First-principles data

NiCo3O4 [Pmn21] was studied in r2SCAN+U, where its volume equals 11.8 Å³/atom.